Simulation summary

AuIn8Bi2, (100) film, film thickness ~8 Å, plane indexed on the ordered lattice, Ga replacing the outermost In atoms | DFT (r2SCAN) | WF: 3.92 eV
SrFeB (P4/nmm), (100) surface, 7.4 Å film | HSEsol (remark: doubtful) | WF: 3.16 eV
Mg2LaZn2, (100) film, film thickness ~9 Å, plane indexed on the ordered lattice, Y replacing the outermost La atoms | LDA+SOC | WF: 3.69 eV
rhombohedral La6Al7(10-11) slab (R-3m), 14.9 Å slab | r2SCAN+rVV10 | WF: 2.89 eV
Ge3O4, (010) film, about 12 Å thick, with Se for the outermost O | vdW-DF-C09 (remark: doubtful) | WF: 4.89 eV
Co2Pd2Ni5, (100) film, film thickness ~10 Å, plane indexed on the ordered lattice, Fe replacing the outermost Co atoms | WC | WF: 3.87 eV
rhombohedral Ba2NiGe(11-20) slab (R3m), 8.5 Å slab | DFT-PBEsol | WF: 2.49 eV
rhombohedral Mg3Ni2In2(10-11) slab (R-3m), 11.5 Å slab | BEEF-vdW (remark: doubtful: the cells may differ in a second way, such as a distortion that only some of them made, so their differences needn't come from the stated change) | WF: 3.66 eV